Simulation summary

formula & space group & case & theory & V/N [Å3/atom] \\
\hline
Ta$_2$HfMoP$_4$ & Pmm2 & - & PBEsol & 15.6 \\
PdAl$_2$ & P-62m & - & MS-B86bl & 15.2 \\
ordered In$_{0.5}$Ga$_{0.25}$Al$_{0.25}$N & R3m & - & HSE06 & 13.1 \\
TeS & P1 & -3% biaxial strain in the (001) plane & PET-OMat-S+D3(BJ) (machine-learned potential) & 25.5 \\
Zr$_2$CO & Pmma & - & rSCAN & 12.5 \\
ordered Hg$_{0.75}$Zn$_{0.25}$S & I-42m & - & LDA & 23.1 \\
Hf$_2$AgCu & P4mm & - & PBEsol & 17.6 \\
CsAlBiH & P3m1 & - & PBEsol & 29.4 \\